Simulation summary

formula & symmetry & functional & result \\
\hline
Li$_{2}$MoO$_{3}$(TeO$_{3}$) & P2$_{1}$/c, monoclinic & DFT (r2SCAN) & √⟨u²⟩ per Cartesian component for Li at 0 K 0.089 Å; √⟨u²⟩ per Cartesian component for Mo at 0 K 0.035 Å; √⟨u²⟩ per Cartesian component for Te at 0 K 0.034 Å; √⟨u²⟩ per Cartesian component for O at 0 K 0.061 Å \\
Ca$_{2}$HfO$_{4}$ & Pbam, orthorhombic & DFT (r2SCAN) & √⟨u²⟩ per Cartesian component for Ca at 0 K 0.045 Å; √⟨u²⟩ per Cartesian component for Hf at 0 K 0.028 Å; √⟨u²⟩ per Cartesian component for O at 0 K 0.054 Å \\
Cu3VSeS3 & R3m & DFT (r2SCAN) & √⟨u²⟩ per Cartesian component for Cu at 0 K 0.049 Å; √⟨u²⟩ per Cartesian component for V at 0 K 0.039 Å; √⟨u²⟩ per Cartesian component for Se at 0 K 0.042 Å; √⟨u²⟩ per Cartesian component for S at 0 K 0.049 Å \\
ZnMnGa$_{4}$S$_{8}$ & C2, monoclinic & DFT (r2SCAN) & √⟨u²⟩ per Cartesian component for Zn at 0 K 0.048 Å; √⟨u²⟩ per Cartesian component for Mn at 0 K 0.050 Å; √⟨u²⟩ per Cartesian component for Ga at 0 K 0.044 Å; √⟨u²⟩ per Cartesian component for S at 0 K 0.052 Å \\
Ba2MnScTe5 & Cmc2_1 & r2SCAN+rVV10 & √⟨u²⟩ per Cartesian component for Ba at 0 K 0.043 Å; √⟨u²⟩ per Cartesian component for Mn at 0 K 0.053 Å; √⟨u²⟩ per Cartesian component for Sc at 0 K 0.052 Å; √⟨u²⟩ per Cartesian component for Te at 0 K 0.044 Å \\
Mg2MnHfO6 & R3 & r2SCAN+U & √⟨u²⟩ per Cartesian component for Mg at 0 K 0.049 Å; √⟨u²⟩ per Cartesian component for Mn at 0 K 0.033 Å; √⟨u²⟩ per Cartesian component for Hf at 0 K 0.027 Å; √⟨u²⟩ per Cartesian component for O at 0 K 0.052 Å \\
Ag$_{2}$Nb$_{4}$O$_{11}$ & Cc, monoclinic & DFT (r2SCAN) & √⟨u²⟩ per Cartesian component for Ag at 0 K 0.052 Å; √⟨u²⟩ per Cartesian component for Nb at 0 K 0.035 Å; √⟨u²⟩ per Cartesian component for O at 0 K 0.059 Å \\
Ti$_{3}$GaC$_{2}$ MAX phase & - & DFT (r2SCAN) & √⟨u²⟩ per Cartesian component for Ti at 0 K 0.036 Å; √⟨u²⟩ per Cartesian component for Ga at 0 K 0.046 Å; √⟨u²⟩ per Cartesian component for C at 0 K 0.050 Å \\
CoMnCrO$_{4}$ & P4$_{1}$22, tetragonal & r2SCAN+U & √⟨u²⟩ per Cartesian component for Co at 0 K 0.033 Å; √⟨u²⟩ per Cartesian component for Mn at 0 K 0.041 Å; √⟨u²⟩ per Cartesian component for Cr at 0 K 0.036 Å; √⟨u²⟩ per Cartesian component for O at 0 K 0.050 Å \\
MgZnTe$_{2}$ & I$\bar{4}$2d, tetragonal & r2SCAN+rVV10 & √⟨u²⟩ per Cartesian component for Mg at 0 K 0.063 Å; √⟨u²⟩ per Cartesian component for Zn at 0 K 0.051 Å; √⟨u²⟩ per Cartesian component for Te at 0 K 0.042 Å \\
Ca3Al2(SeO3)6 & R-3c & DFT (r2SCAN) & √⟨u²⟩ per Cartesian component for Ca at 0 K 0.050 Å; √⟨u²⟩ per Cartesian component for Al at 0 K 0.045 Å; √⟨u²⟩ per Cartesian component for Se at 0 K 0.038 Å; √⟨u²⟩ per Cartesian component for O at 0 K 0.059 Å \\
ScPSe2S2 & P-1 & r2SCAN+rVV10 & √⟨u²⟩ per Cartesian component for Sc at 0 K 0.050 Å; √⟨u²⟩ per Cartesian component for P at 0 K 0.048 Å; √⟨u²⟩ per Cartesian component for Se at 0 K 0.048 Å; √⟨u²⟩ per Cartesian component for S at 0 K 0.054 Å \\
cubanite (CuFe2S3) & Pnma & DFT (r2SCAN) & √⟨u²⟩ per Cartesian component for Cu at 0 K 0.052 Å; √⟨u²⟩ per Cartesian component for Fe at 0 K 0.047 Å; √⟨u²⟩ per Cartesian component for S at 0 K 0.052 Å \\
Ca$_{2}$MgO$_{3}$ & P$\bar{3}$m1, trigonal & DFT (r2SCAN) & √⟨u²⟩ per Cartesian component for Ca at 0 K 0.043 Å; √⟨u²⟩ per Cartesian component for Mg at 0 K 0.054 Å; √⟨u²⟩ per Cartesian component for O at 0 K 0.056 Å \\
Mg2SeS & I-42d & DFT (r2SCAN) & √⟨u²⟩ per Cartesian component for Mg at 0 K 0.060 Å; √⟨u²⟩ per Cartesian component for Se at 0 K 0.046 Å; √⟨u²⟩ per Cartesian component for S at 0 K 0.054 Å \\
BiScIn2O6 & R3 & DFT (r2SCAN) & √⟨u²⟩ per Cartesian component for Bi at 0 K 0.031 Å; √⟨u²⟩ per Cartesian component for Sc at 0 K 0.041 Å; √⟨u²⟩ per Cartesian component for In at 0 K 0.033 Å; √⟨u²⟩ per Cartesian component for O at 0 K 0.057 Å \\